Computed values

I4/mmm Pt2Si(112) with one adsorbed H atom per cell, 137 Å² surface cell; r2SCAN; d(Pt–H), mean over bonds between added atoms and substrate: 1.76 angstrom